- orthorhombic ruthenium tetraboride (Pmmn, no. 59), (001) face: r2SCAN+rVV10 specific surface energy 2.68 J m-2